Calculated properties

r2SCAN meta-GGA run on non-crystalline Fe68Ni12Mo2Si2B16 (remark: a learned potential made the glass) finished: harmonic specific heat at 100 K = 0.233 J/(g K), harmonic specific heat at 150 K = 0.329 J/(g K), harmonic specific heat at 200 K = 0.385 J/(g K), harmonic specific heat at 250 K = 0.420 J/(g K), harmonic specific heat at 300 K = 0.442 J/(g K), harmonic specific heat at 400 K = 0.467 J/(g K)
r²SCAN+rVV10 run on (SiO2)0.529(B2O3)0.257(Al2O3)0.213 glass (remark: a learned potential made the glass) finished: harmonic specific heat at 100 K = 0.285 J/(g K), harmonic specific heat at 150 K = 0.444 J/(g K), harmonic specific heat at 200 K = 0.581 J/(g K), harmonic specific heat at 250 K = 0.697 J/(g K), harmonic specific heat at 300 K = 0.796 J/(g K), harmonic specific heat at 400 K = 0.949 J/(g K)
r²SCAN+rVV10 run on (ZnO)0.701(In2O3)0.299 glass (remark: a learned potential made the glass) finished: harmonic specific heat at 500 K = 0.474 J/(g K), harmonic specific heat at 600 K = 0.486 J/(g K)
r2SCAN meta-GGA run on non-crystalline Fe69Al8Hf5B18 (remark: a learned potential made the glass) finished: harmonic specific heat at 500 K = 0.456 J/(g K), harmonic specific heat at 600 K = 0.464 J/(g K)
r²SCAN+rVV10 run on Si12Sb19Te28Se41 glass (remark: a learned potential made the glass) finished: harmonic specific heat at 100 K = 0.190 J/(g K), harmonic specific heat at 150 K = 0.219 J/(g K), harmonic specific heat at 200 K = 0.234 J/(g K), harmonic specific heat at 250 K = 0.243 J/(g K), harmonic specific heat at 300 K = 0.249 J/(g K), harmonic specific heat at 400 K = 0.255 J/(g K)
r2SCAN meta-GGA run on non-crystalline Co73Y19Hf8 (remark: a learned potential made the glass) finished: harmonic specific heat at 500 K = 0.329 J/(g K), harmonic specific heat at 600 K = 0.331 J/(g K)
r²SCAN+rVV10 run on In17Ag5As21Se57 glass (remark: a learned potential made the glass) finished: harmonic specific heat at 100 K = 0.213 J/(g K), harmonic specific heat at 150 K = 0.249 J/(g K), harmonic specific heat at 200 K = 0.266 J/(g K), harmonic specific heat at 250 K = 0.274 J/(g K), harmonic specific heat at 300 K = 0.279 J/(g K), harmonic specific heat at 400 K = 0.284 J/(g K)
r²SCAN+rVV10 run on Si0.78B0.13Ca0.09O1.581N0.176 glass (remark: a learned potential made the glass) finished: harmonic specific heat at 500 K = 0.979 J/(g K), harmonic specific heat at 600 K = 1.05 J/(g K)
r²SCAN+rVV10 run on (SnO2)0.74(Ga2O3)0.156(ZnO)0.104 glass (remark: a learned potential made the glass) finished: harmonic specific heat at 500 K = 0.478 J/(g K), harmonic specific heat at 600 K = 0.494 J/(g K)
r²SCAN+rVV10 run on amorphous Ga39Sn32In29 oxide (remark: a learned potential made the glass) finished: harmonic specific heat at 500 K = 0.474 J/(g K), harmonic specific heat at 600 K = 0.490 J/(g K)
r²SCAN+rVV10 run on (Ga2O3)0.538(SiO2)0.462 glass (remark: a learned potential made the glass) finished: harmonic specific heat at 500 K = 0.670 J/(g K), harmonic specific heat at 600 K = 0.701 J/(g K)
r²SCAN+rVV10 run on Ge32Te60Se8 glass (remark: a learned potential made the glass) finished: harmonic specific heat at 100 K = 0.183 J/(g K), harmonic specific heat at 150 K = 0.208 J/(g K), harmonic specific heat at 200 K = 0.219 J/(g K), harmonic specific heat at 250 K = 0.224 J/(g K), harmonic specific heat at 300 K = 0.227 J/(g K), harmonic specific heat at 400 K = 0.231 J/(g K)
r²SCAN+rVV10 run on Si0.77Y0.18Ca0.05O0.873N0.658 glass (remark: a learned potential made the glass) finished: harmonic specific heat at 100 K = 0.209 J/(g K), harmonic specific heat at 150 K = 0.338 J/(g K), harmonic specific heat at 200 K = 0.449 J/(g K), harmonic specific heat at 250 K = 0.541 J/(g K), harmonic specific heat at 300 K = 0.618 J/(g K), harmonic specific heat at 400 K = 0.732 J/(g K)
r2SCAN meta-GGA run on amorphous Fe79P21 (remark: a learned potential made the glass) finished: harmonic specific heat at 100 K = 0.251 J/(g K), harmonic specific heat at 150 K = 0.346 J/(g K), harmonic specific heat at 200 K = 0.398 J/(g K), harmonic specific heat at 250 K = 0.427 J/(g K), harmonic specific heat at 300 K = 0.445 J/(g K), harmonic specific heat at 400 K = 0.465 J/(g K)
r²SCAN+rVV10 run on Si11C52H37 glass (at.%, mass density 1.723 g cm⁻³) (remark: a learned potential made the glass) finished: harmonic specific heat at 500 K = 1.47 J/(g K), harmonic specific heat at 600 K = 1.64 J/(g K)
r²SCAN+rVV10 run on (ZnO)0.883(Ga2O3)0.073(In2O3)0.045 glass (remark: a learned potential made the glass) finished: harmonic specific heat at 500 K = 0.548 J/(g K), harmonic specific heat at 600 K = 0.562 J/(g K)
r²SCAN+rVV10 run on Sn15Ge21Se64 glass (remark: a learned potential made the glass) finished: harmonic specific heat at 500 K = 0.293 J/(g K), harmonic specific heat at 600 K = 0.294 J/(g K)
r²SCAN+rVV10 run on Ge26Te22Se52 glass (remark: a learned potential made the glass) finished: harmonic specific heat at 100 K = 0.199 J/(g K), harmonic specific heat at 150 K = 0.236 J/(g K), harmonic specific heat at 200 K = 0.254 J/(g K), harmonic specific heat at 250 K = 0.263 J/(g K), harmonic specific heat at 300 K = 0.269 J/(g K), harmonic specific heat at 400 K = 0.275 J/(g K)
r²SCAN+rVV10 run on amorphous Ge32Se28Te21S19 (remark: a learned potential made the glass) finished: harmonic specific heat at 500 K = 0.311 J/(g K), harmonic specific heat at 600 K = 0.313 J/(g K)
r²SCAN+rVV10 run on Si29C36N9H26 glass (at.%, mass density 1.934 g cm⁻³) (remark: a learned potential made the glass) finished: harmonic specific heat at 100 K = 0.213 J/(g K), harmonic specific heat at 150 K = 0.391 J/(g K), harmonic specific heat at 200 K = 0.564 J/(g K), harmonic specific heat at 250 K = 0.723 J/(g K), harmonic specific heat at 300 K = 0.861 J/(g K), harmonic specific heat at 400 K = 1.07 J/(g K)
r²SCAN+rVV10 run on amorphous Sb26Ge12S49Se13 (remark: a learned potential made the glass) finished: harmonic specific heat at 100 K = 0.228 J/(g K), harmonic specific heat at 150 K = 0.284 J/(g K), harmonic specific heat at 200 K = 0.316 J/(g K), harmonic specific heat at 250 K = 0.334 J/(g K), harmonic specific heat at 300 K = 0.346 J/(g K), harmonic specific heat at 400 K = 0.358 J/(g K)
r²SCAN+rVV10 run on (SiO2)0.824(B2O3)0.176 glass (remark: a learned potential made the glass) finished: harmonic specific heat at 500 K = 1.02 J/(g K), harmonic specific heat at 600 K = 1.10 J/(g K)
r²SCAN+rVV10 run on (SiO2)0.78(P2O5)0.099(GeO2)0.121 glass (remark: a learned potential made the glass) finished: harmonic specific heat at 100 K = 0.257 J/(g K), harmonic specific heat at 150 K = 0.395 J/(g K), harmonic specific heat at 200 K = 0.511 J/(g K), harmonic specific heat at 250 K = 0.609 J/(g K), harmonic specific heat at 300 K = 0.691 J/(g K), harmonic specific heat at 400 K = 0.818 J/(g K)
r²SCAN+rVV10 run on amorphous Ge9As5In5Se81 (remark: a learned potential made the glass) finished: harmonic specific heat at 500 K = 0.306 J/(g K), harmonic specific heat at 600 K = 0.308 J/(g K)